Task: estimate the HISS+SOC result for a (100)-oriented surface of tetragonal Sn2Mg2Sr (space group P4/nmm) (9.5 Å thick film) (remark: doubtful: it includes the strain energy of another functional's geometry).
Answer: surface energy 0.61 J/m2

Q: What does r²SCAN+D3(BJ) give for the (100) surface of Y4SiAs2Se (space group I-4m2) (14.3 Å film) (remark: doubtful: it includes the strain energy of another functional's geometry)?
A: The surface energy is 0.91 J/m2.

Task: estimate the PET-OMAD-S (machine-learned potential) result for a (100)-oriented surface of orthorhombic Pd3S (space group Cmcm) (11.0 Å thick film).
Answer: surface energy 1.47 J/m2

Q: What does HSE06 give for a (110)-oriented surface of orthorhombic CuScSrTe3 (space group Cmcm) (4.0 Å thick film)?
A: The surface energy is 0.52 J/m2.

Q: What does vdW-DF-cx give for a (010)-oriented surface of monoclinic Hf3PTe3 (space group P2_1/m) (9.6 Å thick film) (remark: doubtful: it includes the strain energy of another functional's geometry)?
A: The surface energy is 1.23 J/m2.

Q: What does SOGGA give for the (100) surface of VW8 (space group I4/mmm) (18.8 Å film) (remark: doubtful: it includes the strain energy of another functional's geometry)?
A: The surface energy is 4.55 J/m2.

Task: estimate the LDA result for the (11-20) surface of Li2BaSrSb2 (space group P-3m1) (12.1 Å film) (remark: doubtful: it includes the strain energy of another functional's geometry).
Answer: surface energy 0.68 J/m2

Q: What does r2SCAN give for a (001)-oriented surface of monoclinic In2AuBa8 (space group C2/m) (15.1 Å thick film)?
A: The surface energy is 0.46 J/m2.

Task: estimate the HSE06 result for a (10-10)-oriented surface of hexagonal YSeF (yttrium fluoroselenide) (space group P6_3/mmc) (10.5 Å thick film).
Answer: surface energy 0.85 J/m2

Q: What does PET-OMAD-S (machine-learned potential) give for a (010)-oriented surface of monoclinic CdCu2GeS3Se (space group Cm) (7.8 Å thick film)?
A: The surface energy is 0.58 J/m2.

Q: What does EAM (force field) give for a (110)-oriented surface of cubic AlAu2Ti (space group Fm-3m) (9.0 Å thick film)?
A: The surface energy is 1.00 J/m2.

Q: What does HSE06 give for a (100)-oriented surface of monoclinic HfCs2Cl4Br2 (space group C2/m) (12.7 Å thick film)?
A: The surface energy is 0.08 J/m2.

Q: What does PBEsol give for a (10-11)-oriented surface of ilmenite-type zinc metatitanate (space group R-3) (16.7 Å thick film)?
A: The surface energy is 1.16 J/m2.

Q: What does r2SCAN give for a (010)-oriented surface of monoclinic BiBa2SbO6 (6.0 Å thick film)?
A: The surface energy is 0.76 J/m2.

Q: What does PET-MAD-S 1.6 (machine-learned potential) give for a (010)-oriented surface of orthorhombic SnPdS (space group Pca2_1) (12.2 Å thick film)?
A: The surface energy is 0.87 J/m2.

Q: What does r2SCAN give for a (010)-oriented surface of monoclinic Tl4SSe (space group C2/m) (4.4 Å thick film)?
A: The surface energy is 0.24 J/m2.